Simulation summary

## Ta2GeB3 (Cmcm, orthorhombic)
r2SCAN meta-GGA results
G-modulus: 169 GPa
Young's modulus of elasticity: 407 GPa

## BaRu2Al9 (P6/mmm)
r2SCAN meta-GGA results
G-modulus: 43 GPa
Young's modulus of elasticity: 109 GPa

## TaY5N6 (C2/c, monoclinic)
r2SCAN meta-GGA results
G-modulus: 142 GPa
Young's modulus of elasticity: 342 GPa

## Zr4O (P6_3/mmc, hexagonal)
r2SCAN meta-GGA results
G-modulus: 54 GPa
Young's modulus of elasticity: 142 GPa

## TmLu3Al8 (P3m1)
r2SCAN meta-GGA results
G-modulus: 70 GPa
Young's modulus of elasticity: 167 GPa

## ZnNiAs (F-43m, cubic)
r2SCAN meta-GGA results
G-modulus: 30 GPa
Young's modulus of elasticity: 82 GPa

## CaLa2ZrO6 (P21)
r2SCAN meta-GGA results
G-modulus: 48 GPa
Young's modulus of elasticity: 128 GPa

## IrReHf2 (Fm-3m, cubic)
r2SCAN meta-GGA results
G-modulus: 117 GPa
Young's modulus of elasticity: 299 GPa

## Al2InScO6 (P2_1/m, monoclinic)
r2SCAN meta-GGA results
G-modulus: 79 GPa
Young's modulus of elasticity: 204 GPa

## CuSc7O12 (R3)
r2SCAN meta-GGA results
G-modulus: 86 GPa
Young's modulus of elasticity: 223 GPa

## cadmium(II) oxide (CdO) (F-43m, cubic)
r2SCAN+rVV10 results
G-modulus: 13 GPa
Young's modulus of elasticity: 38 GPa

## ZnGe2O5 (P21/c)
r2SCAN meta-GGA results
G-modulus: 55 GPa
Young's modulus of elasticity: 141 GPa

## AlMn5B4 (Pmmm, orthorhombic)
r2SCAN meta-GGA results
G-modulus: 139 GPa
Young's modulus of elasticity: 313 GPa

## Lu2Ca4O7 (P-1, triclinic)
r2SCAN meta-GGA results
G-modulus: 70 GPa
Young's modulus of elasticity: 174 GPa

## Nb4O5N3 (Pmm2, orthorhombic)
r2SCAN meta-GGA results
G-modulus: 56 GPa
Young's modulus of elasticity: 152 GPa

## La2CoZnB (P4/nmm)
r2SCAN+rVV10 results
G-modulus: 42 GPa
Young's modulus of elasticity: 97 GPa

## Ba4C7 (P2_12_12_1, orthorhombic)
r2SCAN+rVV10 results
G-modulus: 18 GPa
Young's modulus of elasticity: 47 GPa

## Ni11Zn2O13 (Immm, orthorhombic)
r2SCAN+U results
G-modulus: 102 GPa
Young's modulus of elasticity: 263 GPa

## La3AsS2 (I4/mmm, tetragonal)
r2SCAN meta-GGA results
G-modulus: 44 GPa
Young's modulus of elasticity: 111 GPa

## Zn2Pt2NiSr5 (Cmcm, orthorhombic)
r2SCAN meta-GGA results
G-modulus: 19 GPa
Young's modulus of elasticity: 48 GPa

## NaCs2As (P6_3/mmc, hexagonal)
r2SCAN+rVV10 results
G-modulus: 8 GPa
Young's modulus of elasticity: 21 GPa

## Nb10S18F3 (P3m1)
r2SCAN+rVV10 results
G-modulus: 19 GPa
Young's modulus of elasticity: 47 GPa

## Bi2Hg2Pt3 (R-3m, rhombohedral)
r2SCAN+rVV10 results
G-modulus: 26 GPa
Young's modulus of elasticity: 73 GPa

## YbAgGa2 (Pnma)
r2SCAN meta-GGA results
G-modulus: 44 GPa
Young's modulus of elasticity: 110 GPa

## Ag8Al7MoF32 (P-1)
r2SCAN meta-GGA results
G-modulus: 24 GPa
Young's modulus of elasticity: 63 GPa

## VNbC2 (R-3m, rhombohedral)
r2SCAN meta-GGA results
G-modulus: 214 GPa
Young's modulus of elasticity: 513 GPa

## FeRh2S4 (Fd-3m)
r2SCAN+rVV10 results
G-modulus: 45 GPa
Young's modulus of elasticity: 118 GPa

## Be2Ge3As2Te (P-4m2, tetragonal)
r2SCAN+rVV10 results
G-modulus: 53 GPa
Young's modulus of elasticity: 128 GPa

## Nb2Ga2Sr3BaO12 (P4/nmm, tetragonal)
r2SCAN meta-GGA results
G-modulus: 99 GPa
Young's modulus of elasticity: 250 GPa

## PbIn2TlHf8B6N2 (P3m1, trigonal)
r2SCAN meta-GGA results
G-modulus: 97 GPa
Young's modulus of elasticity: 233 GPa

## TiSb2 (Pnnm)
r2SCAN+rVV10 results
G-modulus: 54 GPa
Young's modulus of elasticity: 134 GPa

## Ta2Sc5C6F2 (R-3m, rhombohedral)
r2SCAN meta-GGA results
G-modulus: 83 GPa
Young's modulus of elasticity: 198 GPa